Simulation summary

## low-cristobalite SiO$_{2}$(101) carrying 4.9 single (Q³) SiOH groups per 100 Å², reaction Ta-O-H* + AlMe3 → Ta-O-AlMe2* + CH4 (next cycle's ligand exchange; following O-H* + TaCl5 → O-TaCl4* + HCl and then O-TaCl4* + H2O → O-TaCl3(OH)* + HCl and then O-TaCl3(OH)* + H2O → O-TaCl2(OH)2* + HCl and then O-TaCl2(OH)2* + H2O → O-TaCl(OH)3* + HCl and then O-TaCl(OH)3* + H2O → O-Ta(OH)4* + HCl; the grafted Ta is bonded to one O and one OH of the surface), A$_{cell}$ = 1.63 nm²
RPBE//r2SCAN+rVV10 results
remark: r2SCAN+rVV10 missed its lab check on barriers
E(TS) − E(adsorbed reactants): 0.70 eV
TS energy relative to isolated reactants: 0.21 eV
reverse barrier from the adsorbed products: 1.87 eV